First-principles data

Task: estimate the PBEsol result for the band of the Ga-O stretch of OH bonded to Ga (one mode per cell) at the reacting site before the step O-H* + Si2Cl6 → O-Si(SiCl3)Cl2* + HCl (SiCl3 = trichlorosilyl) on a-InGaZnO$_{4}$ (6.9 OH/nm²) (in-plane cell area of 1.2 nm²) (remark: one small patch, and a learned potential made the glass).
Answer: average bond length for the stretching mode 1.785 Å

Q: What does r2SCAN+rVV10 give for the band of the O-H stretch of hydrogen-bonded OH bonded to two Al (the lower in wavenumber of 2 such; one mode per cell) at the reacting site after the step O-H* + Si(nPr)Cl3 → O-Si(nPr)Cl2* + HCl on hydroxylated α-Al$_{2}$O$_{3}$(0001) surface with 15.3 bridging OH groups per nm² (in-plane cell area of 1.4 nm²) (remark: the product may have lower forms)?
A: The average bond length for the stretching mode is 0.965 Å, the interatomic force constant along the bond axis, from the Cartesian Hessian is 46.6 eV/Å² and the H···O H-bond distance is 1.98 Å.

Task: estimate the r2SCAN+rVV10 result for the band of the antisymmetric Hf-Cl stretch of Cl bonded to Hf (mixed with the torsion of OH bonded to Si; one mode per cell) at the reacting site before the step O-HfCl3* + H → O-HfCl2* + HCl (earlier: HfCl4 binds at O-H and loses Cl as HCl) on α-cristobalite SiO2(101) with 4.9 single silanols per nm² (1.6 nm² cell).
Answer: average bond length for the stretching mode 2.366 Å and interatomic force constant along the bond axis, from the Cartesian Hessian 12.0 eV/Å²

Task: estimate the PBEsol result for the band of the Si-B stretch of BH2 bonded to two Si (mixed with the wag of BH2 bonded to two Si; the higher in wavenumber of 2 such; one mode per cell) at the reacting site after the step BH3(g) + H* → BH2* + H2(g) (at a surface Si atom) on hydrogen-terminated Si(001) 2×1 surface (in-plane cell area of 2.4 nm²) (remark: other bonds also changed, which the equation doesn't show; the product may have lower forms).
Answer: average bond length for the stretching mode 1.926 Å

Task: estimate the PBEsol result for the band of the symmetric Ru-Si stretch of Si bonded to two C and three Ru (mixed with the motion of the slab's own bonds; one mode per cell) at the reacting site after the step SiMe3* → SiMe2* + Me* (earlier: SiMe3(NMe2) dissociates at its bond to NMe2) on pristine Ru(0001) (in-plane cell area of 1.0 nm²) (remark: the product may have lower forms).
Answer: average bond length for the stretching mode 2.394 Å

Task: estimate the rev-vdW-DF2 result for the band of the antisymmetric Si-C stretch of CH3 bonded to Si (mixed with the rock of CH3 bonded to Si; 2 modes per cell) at the reacting site after the step O-H* + SiMe3(NMe2) → O-SiMe3* + HNMe2 on TiN(111) surface with a complete O layer in place of the next N layer and H on a third of the O atoms (in-plane cell area of 0.9 nm²) (remark: an idealized termination; the product may have lower forms).
Answer: average bond length for the stretching mode 1.873 Å

Task: estimate the rev-vdW-DF2 result for the band of the antisymmetric Ga-N stretch of N bonded to three Ga and Si (mixed with the Ga-N stretch of N bonded to two C and Ga; the lower in wavenumber of 2 such; one mode per cell) at the reacting site after the step SiMe3(NMe2) → SiMe3* + NMe2* on bare GaN(10$\bar{1}$0) surface (in-plane cell area of 1.0 nm²) (remark: the product may have lower forms).
Answer: average bond length for the stretching mode 2.019 Å

Task: estimate the PBEsol result for the band of the Mo-O stretch of O bonded to Mo (one mode per cell) at the reacting site after the step O-H* + MoO2Cl2 → O-MoO2Cl* + HCl on OH-terminated monoclinic HfO$_{2}$(001) (7.6 bridging OH nm⁻²) (in-plane cell area of 1.1 nm²) (remark: the product may have lower forms).
Answer: average bond length for the stretching mode 1.694 Å

Task: estimate the PBEsol result for the band of the O-H stretch of OH bonded to two La (one mode per cell) at the reacting site after the step O-H* + HfCl4 → O-HfCl3* + HCl on hydroxylated hexagonal La2O3(0001), with 10.0 OH per nm² (1.2 nm² cell) (remark: one of several forms of this termination; the product may have lower forms).
Answer: average bond length for the stretching mode 0.971 Å

Task: estimate the r2SCAN+rVV10 result for the band of the C-C stretch of CH bonded to two C and W (mixed with the bend of CH bonded to two C and three W; the lower in wavenumber of 2 such; 2 modes per cell) at the reacting site after the step RuCp2 → Ru(C5H5)* + C5H5* on bare W(110) (1.1 nm² cell) (remark: the product may have lower forms).
Answer: average bond length for the stretching mode 1.477 Å, interatomic force constant along the bond axis, from the Cartesian Hessian 19.1 eV/Å² and weight of the assigned motion in the band 36 %

Task: estimate the r2SCAN+rVV10 result for the band of the less bonded S-H stretch of hydrogen-bonded SH2 bonded to Zn (the higher in wavenumber of 2 such; one mode per cell) at the reacting site after the step S-H* + SiMe3(NMe2) → S-SiMe3* + HNMe2 on zinc-blende ZnS(110), with one H2S for each top Zn, a third of them split into SH and H (1.2 nm² cell) (remark: the product may have lower forms).
Answer: average bond length for the stretching mode 1.356 Å, interatomic force constant along the bond axis, from the Cartesian Hessian 22.5 eV/Å² and H···S H-bond distance 2.53 Å

Task: estimate the PBEsol result for the band of the Si-F stretch of F bonded to Si (mixed with the antisymmetric Si-N stretch of NH bonded to two Si; motion of the slab's own bonds; 9 modes per cell) on β-Si3N4(0001) with 6.0 F and 6.0 NH per nm² (in-plane cell area of 1.5 nm²).
Answer: average bond length for the stretching mode 1.608 Å

Task: estimate the rev-vdW-DF2 result for the band of the Hf-O stretch of O bonded to Hf and three Mg (mixed with the Mg-O stretch of O bonded to Hf and three Mg; one mode per cell) at the reacting site after the step O-H* + Hf(NMe2)4 → O-Hf(NMe2)3* + HNMe2 on hydroxylated MgO(111), with 13.1 bridging OH per nm² (0.9 nm² cell) (remark: the product may have lower forms).
Answer: average bond length for the stretching mode 2.002 Å

Q: What does PBEsol give for the band of the antisymmetric Si-C stretch of CH3 bonded to Si (mixed with the rock of CH3 bonded to Si; 2 modes per cell) at the reacting site before the step Cl* + SiMe3* → SiMe3Cl (earlier: SiMe3Cl dissociates at its bond to Cl) on pristine Ir(111) (in-plane cell area of 1.0 nm²)?
A: The average bond length for the stretching mode is 1.883 Å.

Q: What does rev-vdW-DF2 give for the band of the symmetric Si-F stretch of F bonded to Mo and Si (one mode per cell) at the reacting site before the step F* + SiF3* → SiF4 (earlier: SiF4 dissociates at its bond to F) on pristine Mo(110) (in-plane cell area of 1.1 nm²)?
A: The average bond length for the stretching mode is 1.691 Å.

Task: estimate the PBEsol result for the band of the symmetric Co-O stretch of O bonded to two Co and Mo (one mode per cell) at the reacting site after the step MoO2Cl2 → MoO2Cl* + Cl* on pristine Co(0001) (in-plane cell area of 0.8 nm²) (remark: the product may have lower forms).
Answer: average bond length for the stretching mode 2.006 Å

Q: What does PBEsol give for the band of the antisymmetric N-C stretch of CH3 bonded to N (one mode per cell) at the reacting site after the step SiMe3(NMe2) → SiMe3* + NMe2* on clean Ge(100)-p(2×2) with buckled dimers (in-plane cell area of 1.3 nm²) (remark: the product may have lower forms)?
A: The average bond length for the stretching mode is 1.445 Å.

Q: What does r2SCAN+rVV10 give for the band of the antisymmetric Mo-O stretch of O bonded to Cu and Mo (one mode per cell) at the reacting site after the step MoO2Cl2 → MoO2Cl* + Cl* on pristine Cu(111) (in-plane cell area of 0.9 nm²) (remark: the product may have lower forms)?
A: The average bond length for the stretching mode is 1.735 Å and the interatomic force constant along the bond axis, from the Cartesian Hessian is 35.9 eV/Å².